Simulation summary

With DFT-PBEsol, we obtain for Hg5SSe4 (space group R3m, no. 160) (+1% uniaxial strain along [0001]) an energy relative to the unstrained cell of 0.518 meV/atom and a uniaxial stress, positive in tension of 0.606 GPa.
With DFT (LDA), we obtain for NiPt5Ge2Si2 (space group Cm, no. 8) an energy of formation of -0.55 eV/atom.